hexagonal CaPd<sub>5</sub> (P6/mmm), biaxial ε<sub>∥</sub> = -1.6%, (0001) plane by SevenNet-0 (machine-learned potential) → strain energy per atom 5.181 meV/atom, average in-plane stress (tensile positive) -2.916 GPa